Stillinger-Weber (force field) predicts that cubic CdS (F-43m, no. 216) ((111) biaxial strain, ε = +0.75%) has a strain energy of 1.192 meV per atom and a direction-averaged in-plane stress σip (positive for tension) of 1.015 GPa.

MACE-MPA-0 (machine-learned potential) predicts that the strontium niobium carbide SrNb3C6 (R3m, no. 160) (remark: without LO-TO splitting) has a highest-frequency Γ mode without LO–TO splitting of 1115 cm⁻¹.

PBE predicts that intermetallic MnNi2 (I4/mmm, no. 139) (lattice parameters set to VNi2 values) has a net magnetic moment μ of 0.99 μ_B/atom.

HSE06@PBE gives SiO2 (Pna21, no. 33) ([001] axis strained uniaxially by +1.6%) a computed bandgap of 7.49 eV. Experimentally, unstrained SiO2 (amorphous, fused silica) has a band gap of 9.0 eV (298 K).

HSE06@PBE predicts that the barium calcium hafnium oxide BaCaHf2O6 (P4/mmm, no. 123) has a computed smallest valence-to-conduction band gap at the same k-point of 5.758 eV.

r²SCAN predicts that As3AlB2N6 (Cm, no. 8) (lattice parameters set to Ga3AlB2N6 values) has a computed smallest valence-to-conduction band gap at the same k-point of 1.919 eV.

revPBE gives FePt9 (P-6m2) (remark: doubtful: it includes the strain energy of another functional's geometry) a heat of formation of -0.01 eV atom⁻¹.

r2SCAN+D3(BJ)-ATM+SOC predicts that the potassium copper oxide KCuO (I4/mmm, no. 139) (remark: doubtful) has an electron effective mass m* of 0.55 m0.

PBEsol gives ZrNbCSi (R3m, no. 160) a heat of formation of -0.64 eV atom⁻¹.

HSE06 gives Cd2SSe (P3m1) (+2% uniaxial strain along [0001]) a computed bandgap of 1.26 eV.

r²SCAN predicts that InAlPSb (P3m1) has a C33 of 131.6 GPa, a C44 of 25.48 GPa, a polycrystalline Poisson's ratio ν (Hill average) of 0.276, a Vickers hardness HV from an empirical formula of 4.855 GPa, a vL (polycrystal) of 4.832 km/s and a polycrystalline transverse sound velocity of 2.689 km/s.

SCAN gives LiNb4O5F (P4/mmm, no. 123) (remark: doubtful: it includes the strain energy of another functional's geometry) a heat of formation of -2.49 eV atom⁻¹.

PBE gives CdAl (R-3m) a volumetric mass density of 5.751 g cm⁻³.

LDA gives the niobium titanium oxide NbTiO4 (P4/mmm, no. 123) ([001] axis strained by +1.6%, remaining dimensions unchanged) a computed bandgap of 0.00 eV.

PET-OMat-S (machine-learned potential) predicts that intermetallic TiNb4Ru5 (P4/mmm, no. 123) has a heat of formation of -0.28 eV atom⁻¹.

PBE+U gives Sr5V2SbO10 (Cm) a heat of formation of -2.85 eV atom⁻¹.